[r²SCAN+D3(BJ)] rhombohedral SnBiSe3 [R-3, no. 148], (0001) in-plane biaxial strain of -0.8%: volume = 29.1 Å³ per atom
[AM05] hexagonal YIr3Si2 [P6/mmm, no. 191]: volume = 15.9 Å³ per atom
[PBEsol+U] orthorhombic Ti2N2O [Cmc2_1, no. 36]: volume = 16.7 Å³ per atom
[GGA-PBEsol] orthorhombic Ru2Ir3Co [Amm2, no. 38], ε_[100] = -2%, uniaxial: volume = 13.1 Å³ per atom
[PBEsol+U] tetragonal ScCr2Ge2 [I4/mmm, no. 139]: volume = 15.7 Å³ per atom
[GGA-PBEsol] rhombohedral AlBSb2 [R3m, no. 160], (10-10) in-plane biaxial strain of +0.75%: volume = 23.6 Å³ per atom
[GGA-PBEsol] tetragonal Ti2Ge [I4/mcm, no. 140]: volume = 15.8 Å³ per atom
[SevenNet-l3i5 (machine-learned potential)] orthorhombic ScTe2 [Immm, no. 71], ε_[010] = +0.5%, uniaxial: volume = 28.1 Å³ per atom